Calculated properties

substitutional Pd on one Si site 3.0 Å below the Si-terminated NiSi2(111) surface by rev-vdW-DF2 => Pd height above the topmost atoms of the clean surface -2.94 angstrom, displacement Δr of Pd from its nominal lattice site 0.09 angstrom, shortest d(Pd–Ni) 2.55 angstrom, shortest d(Pd–Si) 2.58 angstrom, net Bader charge of Pd -0.47 e, max. host atom displacement 0.37 angstrom